1. tetragonal Ca2ZnN2 (001)/cubic YN (100): r²SCAN+rVV10 work of separation 2.20 J/m², shortest distance across 2.39 Å, interface dipole -1.87 eV
2. orthorhombic Ba2ZnBi2 (011) grown on rhombohedral InSe (0001), lattice match 2: r²SCAN+rVV10 with HSE06 band edges valence offset (film less substrate) 1.82 eV, conduction offset (film less substrate) 0.731 eV
3. zinc blende GaBi: r²SCAN+rVV10 energy of formation 0.0 eV/atom
4. trigonal Er2O2Se (01-11)/cubic Si (100): r²SCAN+rVV10 shortest distance across 1.73 Å